{"compound": "Pd6NiAg intermetallic", "space_group": "P4/mmm", "system": "-0.5% uniaxial strain parallel to [001]", "method": "MACE-MPA-0 (machine-learned potential)", "volume [Å³ per atom]": 15.2}